Computed values

* O at a subsurface interstitial site of the Si-terminated C49-TiSi$_2$(021) surface, axes a < c < b, 1.2 O atoms/nm², most stable site 2.37 to 4.73 Å deep: RPBE on rescaled rev-vdW-DF2 geometries (remark: the same calculation in rev-vdW-DF2 missed its lab check on pure metals; the real surface would probably be partly covered by its own adatoms) absorption energy (O taken from gaseous H2O minus H2, negative if exothermic) 2.08 eV, energy relative to O on the surface 3.00 eV
* subsurface interstitial H under the Nb(110) surface, 1.6 H atoms/nm², most stable site 2.15 to 4.3 Å deep: rev-vdW-DF2 absorption energy (H taken from gaseous ½ H2, negative if exothermic) -0.42 eV
* subsurface interstitial B under the ferromagnetic Ni(111) surface, 2.1 B atoms/nm², lowest-energy site 2.15–4.3 Å below the surface: RPBE on rescaled rev-vdW-DF2 geometries (remark: the same calculation in rev-vdW-DF2 missed its lab check on pure metals) absorption energy (B taken from gaseous BH3 minus 3/2 H2, negative if exothermic) -0.61 eV, energy relative to B on the surface -0.36 eV
* subsurface carbon occupying an interstitial position in Al-terminated theta-CuAl$_2$(001), 1.4 C atoms/nm², lowest-energy site 2.15–5 Å below the surface: rev-vdW-DF2 (remark: this method missed its lab check on pure metals) absorption energy (C taken from gaseous CH4 minus 2 H2, negative if exothermic) 2.47 eV, energy relative to C on the surface 0.38 eV
* subsurface interstitial S under the Co/Si-terminated CoSi2(110) surface, 1.2 S atoms/nm², most stable site up to 2.15 Å deep: rev-vdW-DF2 (remark: this method missed its lab check on pure metals; metastable, as a structure with a displaced host atom lies over 1 eV lower) absorption energy (S taken from gaseous H2S minus H2, negative if exothermic) 2.82 eV, energy relative to S on the surface 4.17 eV
* C_i in the subsurface of the TiN(100) face, C areal density 1.4 nm⁻², energetically preferred site in the top 2.15 Å of the solid: RPBE on rescaled rev-vdW-DF2 geometries (remark: the same calculation in rev-vdW-DF2 missed its lab check on pure metals; a host atom moved far off its site) absorption energy (C taken from gaseous CH4 minus 2 H2, negative if exothermic) 2.82 eV